Within PBEsol on HSE06 geometries, Sc_Zr in monoclinic ZrO2 in #14 (charge 0, spin 1/2, about C1 symmetry, nucleus: Zr with 7 O at 2.04 to 2.24 Å, 2.17 Å from the atom with the most spin) (remark: a lower, rearranged state exists) is found to have a quadrupolar coupling constant of ⁹¹Zr of 6.80 MHz and a Voronoi spin population of the atom of -0.012 electrons.